Simulation summary

According to PBEsol on rescaled r2SCAN geometries (VASP), substitutional Mo on the Al sublattice at an anti-phase boundary on (111) in scandium trialuminide [#221] (with a 1/2[1-10] translation across the fault, measured from the value at its bulk site) (remark: not checked against measurements) has a site energy at 1.1 Å from the fault center with 8 Al and 4 Sc neighbors of -0.031 eV and a site energy at 1.1 Å from the fault center with 9 Al and 3 Sc neighbors of -0.933 eV.

According to PBEsol on rescaled r2SCAN geometries (VASP), interstitial Na at the I3 (T2) stacking fault on (0001) in elemental silicon [#194] (q = +1, with respect to the lowest-energy site in the bulk) (remark: not checked against measurements) has an E_site at d = 0.0 Å from the fault center (next to 6 Si) of 0.009 eV.

According to r2SCAN (VASP), one P atom replacing one C atom at the (5,3)-type triple Shockley SF on (0001) in carborundum [#186] (4H structure, Zhdanov symbol written toward the silicon face, +1 charge state, energy zero at its cubic site in the bulk on the lower-energy side of the polar stacking fault) (remark: not checked against measurements; uncertain by about 0.01 eV from the potential step across the fault) has an E_site at d = 0.9 Å from the fault center (cation-face side, cubic layer) of 0.224 eV, a relative energy of the site in a cubic-stacked layer 1.6 Å from the fault centre towards the anion-terminated face of 0.165 eV, a segregation energy in a hexagonally stacked layer 3.5 Å from the fault centre towards the cation face of 0.207 eV, a relative energy of the site in a cubic-stacked layer 4.1 Å from the fault centre towards the anion-terminated face of 0.101 eV and a site energy E_site in hexagonal (ABA) stacking at a distance of 14.2 Å from the central plane of the fault in the anion-face direction of 0.012 eV.

At the r2SCAN (VASP) level, Au-site Te at the (111) ISF in Au (gold) [No. 225] (relative to its site in the bulk) (remark: not checked against measurements) shows a segregation energy in a hexagonally stacked layer 1.2 Å from the fault centre of -0.135 eV, an E_seg (cubic stacking, 3.6 Å from the fault midplane) of -0.068 eV, an E_seg (cubic stacking, 6.0 Å from the fault midplane) of -0.017 eV and an E_seg (cubic stacking, 10.7 Å from the fault midplane) of -0.001 eV.

At the PBEsol on rescaled r2SCAN geometries (VASP) level, the Tl-on-Ge substitutional defect at the (0001)-plane I3 (T2) SF in germanium [#194] (charge q = -1, vs. the same site in the bulk crystal) (remark: not checked against measurements) shows a segregation energy in a hexagonally stacked layer 1.2 Å from the fault centre of -0.011 eV and an E_seg (cubic stacking, 2.1 Å from the fault midplane) of 0.026 eV.

At the HSE06 on r2SCAN geometries (VASP) level, copper interstitial at an intrinsic-type stacking fault with (111) fault plane in aluminium phosphide [#216] (+1 charge state, referenced to its preferred bulk site on the energetically favored side of the polar fault) (remark: not checked against measurements; uncertain by about 0.005 eV from the potential step across the fault) shows a site energy at 2.7 Å from the fault center toward the cation face, next to 3 P of 0.262 eV and a site energy at 5.2 Å from the fault center toward the cation face, next to 4 P of -0.003 eV.

At the PBEsol on rescaled r2SCAN geometries (VASP) level, Se on P's site at the intrinsic stacking fault on (111) in GaP [F-43m] (charge +1, relative to its site in the bulk on the polar fault's lower-energy side) (remark: not checked against measurements; uncertain by about 0.005 eV from the potential step across the fault) shows a site energy E_site in hexagonal (ABA) stacking at a distance of 0.4 Å from the central plane of the fault in the anion-face direction of -0.021 eV and a segregation energy in a hexagonally stacked layer 2.8 Å from the fault centre towards the cation face of -0.017 eV.

According to r2SCAN (VASP), carbon interstitial at an intrinsic-type stacking fault with (111) fault plane in elemental silver [#225] (relative to the most stable bulk site) (remark: not checked against measurements) has an E_site at d = 0.0 Å from the fault center (next to 6 Ag) of -0.181 eV, an E_site at d = 2.4 Å from the fault center (next to 6 Ag) of -0.089 eV and an E_site at d = 4.8 Å from the fault center (next to 6 Ag) of 0.001 eV.